Crystal	Case	Theory	Remark	Base-10 logarithm of the per-molecule reaction rate in s⁻¹ at 200 °C and p(co-reactant) = 100 Pa	Base-10 logarithm of the per-molecule reaction rate in s⁻¹ at 300 °C and p(co-reactant) = 100 Pa	Base-10 logarithm of the per-molecule reaction rate in s⁻¹ at 400 °C and p(co-reactant) = 100 Pa
gas-phase reaction MoOCl4 + H2O → MoOCl3(OH) + HCl	-	transition-state theory on ωB97M(2)//PBE0-D3(BJ)	not checked against measurements; the barrier from the reactants' complex may be much higher	-0.1	0.4	0.8
gas-phase reaction Co(iPr-amd)2 + H2 → CoH(iPr-amd) + HiPr-amd	iPr-amd: N,N'-diisopropylacetamidinato	transition-state theory on ωB97M-V//PBE0-D3(BJ)	not checked against measurements; the saddle lies below the separated products; oxidative addition wasn't searched	-5.1	-3.6	-2.6
gas-phase reaction Mn(MeCp)(CO)3 + NH3 → Mn(NH2)(CO)3 + MeCpH	-	transition-state theory on PBE0-D3(BJ)	not checked against measurements; the saddle lies below the separated products; the barrier from the reactants' complex may be much higher	-21.5	-17.3	-14.3
gas-phase reaction ZrBr4 + HF → ZrFBr3 + HBr	-	transition-state theory on PBE0-D3(BJ)	not checked against measurements; the barrier from the reactants' complex may be much higher	3.1	3.2	3.3
gas-phase reaction In(OiPr)3 + H2S → In(OiPr)2(SH) + iPrOH	-	transition-state theory on CCSD(T)//PBE0-D3(BJ)	not checked against measurements; the reactants first form a complex; the barrier from the reactants' complex may be much higher	6.3	5.6	5.1
gas-phase reaction Hf(NEt2)4 + HF → HfF(NEt2)3 + HNEt2	-	transition-state theory on ωB97M(2)//PBE0-D3(BJ)	not checked against measurements; the reactants first form a complex; the barrier from the reactants' complex may be much higher	6.0	5.3	4.8
gas-phase reaction POCl3 + H2O → POCl2(OH) + HCl	-	transition-state theory on r2SCAN-D4//PBE0-D3(BJ)	not checked against measurements; the barrier from the reactants' complex may be much higher	-13.0	-10.3	-8.3
the gas-phase reaction VEt4 + H2O → VEt3(OH) + C2H6	-	transition-state theory on ωB97M(2)//PBE0-D3(BJ)	not checked against measurements; the barrier from the reactants' complex may be much higher	-1.7	-1.0	-0.5